Simulation summary

[PBE] TiGeAs2O (P2_1) (remark: doubtful: the cell and its end members may not have kept one structure): formation energy referenced to the Cmc21 phases of Ge2As2O and Ti2As2O = 94.31 meV atom⁻¹